Crystal & Case & Theory & Remark & Mean harmonic wavenumber weighted by IR intensity [1/cm] \\
\hline
α-cristobalite SiO2(101) surface with 4.9 single silanol groups per nm² & band of the Si-O stretch of OH bonded to Hf and Si (mixed with the torsion of OH bonded to Si; 2 modes per cell) at the reacting site before the step Hf-O-H* + Ti(OMe)4 → Hf-O-Ti(OMe)3* + MeOH (earlier: HfCl4 binds at O-H and loses Cl as HCl, then H2O replaces the grafted group's Cl with OH, releasing HCl (three times)), simulation cell of 1.6 nm² & rev-vdW-DF2 & such values missed their lab check in r2SCAN+rVV10 & 821 \\